rev-vdW-DF2 run on (11-20)-oriented hcp Ag surface, 8.8 Å film finished: work function = 4.5 eV [experiment: Ag (phase not stated): work function = 4.26 eV (relatively uncertain, photoemission)]
r2SCAN meta-GGA run on Mg2K2SbAs (#15) finished: unit cell dimension a = 9.383 angstrom, unit-cell edge length b = 16.06 angstrom, length of lattice vector c = 6.619 angstrom
DFT (PBE) run on C54 TiSi2 (Fddd) finished: enthalpy of formation = -0.6 eV/atom [experiment: formation enthalpy = -42.9 kcal/mol, or -0.62 eV/atom (orthorhombic)]
HSE06@PBE run on MgCd2Zn3O6 (P3m1) finished: computed largest gap near E_F = 1.763 eV, computed E_LUMO − E_HOMO = 1.763 eV
DFT (PBEsol) run on (110)-oriented GeSiO4 surface (#109), 4.3 Å film finished: valence band maximum below the vacuum level = 8.7 eV
DFT (PBEsol) run on ScTaO4 (C2/m), (001) surface, 13.0 Å film finished: E_vac − E_CBM = 3.2 eV
DFT (PBEsol) run on HfC (#139), O(C) center, under +1% of biaxial strain in the (001) plane, 1 in 16 finished: electronic DOS in a window of about ±0.4 eV centered on the Fermi energy = 0.169 states/eV per atom
r2SCAN meta-GGA run on (001)-oriented Ni2Pt surface (#71), 3.9 Å film finished: work function = 4.2 eV
DFT (PBE) run on TiHf3La4O14 (#166) finished: V/N = 14 A^3/atom
DFT (PBE) run on Al2Ga2InAs5 (#8) finished: conduction-band effective mass = 0.04 m₀
SCAN run on (110)-oriented Al2Ru surface (#139), 13.3 Å film (remark: doubtful: it includes the strain energy of another functional's geometry) finished: γ_surf = 2.1 J m⁻²
DFT (PBE) run on (100)-oriented MnCaSi surface (#129), 9.7 Å film finished: work function = 3.4 eV
r2SCAN meta-GGA run on hcp Cd, Au(Cd) center, 1 in 36 (remark: doubtful: it includes the strain energy of another functional's geometry) finished: substitutional energy = -0.4 eV
PET-MAD-S 1.6 (machine-learned potential) run on ZnHgTe2 (#156) finished: enthalpy of formation = -0.4 eV/atom
DFT (PBE) run on L10 NiPd (P4/mmm), (110) surface, 7.7 Å film finished: mean distance to the closest neighbouring atom = 2.567 angstrom, film thickness t from the outermost nuclear positions = 5.836 angstrom, shortest interatomic distance = 2.525 angstrom
DFT (PBE) run on Bi4PO4Cl (#12) (remark: doubtful: it includes the strain energy of another functional's geometry) finished: enthalpy of formation = -0.9 eV/atom
HSE06 hybrid DFT run on SnTiTl4F12 (#164) finished: computed largest gap near E_F = 4.740 eV, computed E_LUMO − E_HOMO = 4.740 eV
DFT (PBE) run on (110)-oriented Ta surface (#229), 14.1 Å film finished: γ_surf = 2.4 J m⁻² [experiment: Ta (bcc, Im-3m): mean surface energy = 2.8 J/m²]
HSE06@PBE run on GaAl3PAs3 (Cm), (010) surface, 4.0 Å film finished: computed E_g^dir = 2.758 eV
DFT (PBEsol) run on (10-10)-oriented wurtzite AlN surface, 13.5 Å film finished: valence band maximum below the vacuum level = 5.7 eV [experiment: AlN (P63mc): ionisation energy = 9.5 eV (air-exposed epitaxial film, unchanged after sputter and anneal, synchrotron ARUPS)]
HSE06@PBE run on InGaN2 (P3m1), (11-20) surface, 8.3 Å film finished: valence band maximum below the vacuum level = 6.1 eV
r2SCAN meta-GGA run on AlMnY, (100)-oriented film, about 10 Å thick (on the ordered crystal's own axes), with Pb for the outermost Al (remark: doubtful) finished: work function = 3.8 eV
DFT-LDA run on In5P2As2Sb (#8), P(As)⁰ center (site 2 of 2), 30-atom cell finished: average displacement of first-nearest-neighbor atoms away from the defect site = -0.062 angstrom, maximum atomic displacement in the host lattice = 0.064 angstrom
B3LYP run on In4SbAs3 (#215), Vac(Sb)⁰ center, 32-atom cell finished: total magnetic moment per cell = 1 μ_B, largest atomic spin magnetic moment = 0.028 μ_B